First-principles data

elementary step Rh(CH$_2$CHCH$_2$)$_2$* → Rh(CH$_2$CHCH$_2$)(CH$_2$CHCH)* + H* at the Al/Rh-terminated (110) surface of RhAl / optB88-vdW//rev-vdW-DF2 (remark: the same calculation in rev-vdW-DF2 missed its lab check) / intrinsic activation energy of the surface step, from the adsorbed reactant: 0.46 eV
RhMg$_2$ (I4/mmm, tetragonal) / r2SCAN + SOC (remark: not checked against measurements) / electron-phonon coupling strength λ: 0.166 / transport electron-phonon coupling constant λ$_{tr}$ along a: 0.163 / transport EPC constant λ$_{tr}$ (c axis): 0.181 / logarithmic mean phonon energy, ω$_{log}$: 16.5 meV
the reaction CH2NH* → CH2* + NH* on Co(0001) / harmonic transition-state theory on RPBE//rev-vdW-DF2 / log10 of the forward rate constant in s⁻¹ at 200 °C: 4.1 / log10 of the forward rate constant in s⁻¹ at 300 °C: 5.7 / log10 of the forward rate constant in s⁻¹ at 400 °C: 6.9 / log10 of the reverse reaction rate per site in s⁻¹ at unit coverages and 300 °C: 2.5 / base-10 logarithm of the reactive sticking coefficient at 300 °C: -7.2
aqueous conversion of [Ni(OH)3(H2O)3]⁻ (distorted octahedral, triplet) to [Ni(OH)3(H2O)]⁻ (tetrahedral, triplet), H₂O(l) used to balance the equation / ωB97M-V/SMD//B3LYP-D4 with no outer waters (remark: not checked against measurements) / standard free energy change ΔG° at 25 °C: -12.1 kJ/mol
bare NiSi(010), in the setting Pnma, whose b is the shortest axis, surface Si atom (bonded to 4 Ni and Si, and to N of the adsorbate; level with the adsorbate-free surface's top heavy atom) beside intact adsorbed pyridine, coverage 0.89 per nm² / RPBE ΔSCF on r2SCAN+rVV10 geometries (remark: its lab check passed, but had no case like this; the thin slab distorts; the surface is metastable, as it has a lower form) / Si 2p3/2 core-level binding energy (CLBE, Fermi-level reference, aligned to one measured peak): 99.83 eV / ΔBE(Si 2p3/2) vs. the substrate peak: 0.15 eV
overlayer of SiH$_3$ on Si-terminated C49-TiSi$_2$(021) (a < c < b setting), cell cross-section 1.36 nm^2 / r2SCAN+rVV10//rev-vdW-DF2 (remark: not checked against measurements) / average formation energy per adsorbate with respect to SiH$_4$ and H$_2$ gases, 0.7 adsorbates/nm²: -1.04 eV / average formation energy per adsorbate with respect to SiH$_4$ and H$_2$ gases, 3.7 adsorbates/nm²: -0.79 eV / average formation energy per adsorbate with respect to SiH$_4$ and H$_2$ gases, 5.2 adsorbates/nm²: -0.70 eV / average formation energy per adsorbate with respect to SiH$_4$ and H$_2$ gases, 8.8 adsorbates/nm²: -0.24 eV / average formation energy per adsorbate with respect to SiH$_4$ and H$_2$ gases, 9.6 adsorbates/nm²: -0.12 eV
diamond cubic silicon (Fd$\bar{3}$m, cubic), Pt–H defect pair (Pt$_{\mathrm{Si}}$–H$_{\mathrm{i}}$), charge 0, spin 1/2, about Cs symmetry, nucleus: Pt with 1 H at 1.62 Å and 4 Si at 2.37 to 2.38 Å, part of the defect and with the most spin / HSE06 hybrid DFT / atomic spin population (Voronoi partitioning): 0.198 electrons / site-projected net spin of s character (PAW sphere): -0.001 electrons / local p-channel spin population (PAW-sphere projection): 0.027 electrons / atomic d spin population ρ$_d$ (PAW sphere): 0.051 electrons
initially clean amorphous Al$_2$O$_3$ with 7.2 O atoms per nm² each replaced by 2 F, 1.11 nm^2 surface supercell / r2SCAN+rVV10 (remark: a rebuilt layer, which a real surface needn't reach; one patch of a glass that a learned potential made; the slab may be too thin) / mean net atomic charge (Bader) of added F with 2 Al neighbours: -0.90 e / mean F-Al bond length for added F bonded to 2 Al: 1.823 Å